Simulation summary

[HSE] sulvanite-type Cu3TaS4 (space group P-43m): ΔEf = -0.76 eV per atom